Calculated properties

amorphous InGaZnO4 cooled from the melt at 3 K/ps, In atom (bonded to 6 O; to 5 O without the defect; 2.53 Å from the defect) at interstitial H (charge -1; as a hydroxyl; nearest metals In at 2.3 Å, Ga at 2.5 Å, In at 2.5 Å, Ga at 2.8 Å and Zn at 3.0 Å) | LAK on r2SCAN geometries (remark: such values missed their lab check, which had only other elements; a learned potential made the glass; metals trap two of the electrons, and in HSE06 such forms are almost never as stable as charge +1) | quadrupole coupling C_Q of ¹¹⁵In 357 MHz